DFT results

compound	space group	system	method	workfunction [eV]
alpha-IrV	-	(110) surface plane, V termination above Ir	r2SCAN meta-GGA	4.57
Ca3Cu2P4Zn2	P-3m1, No. 164	(10-11) surface plane, Ca (out of CaP) termination above Cu, P (out of CaP) and P	r2SCAN meta-GGA	2.59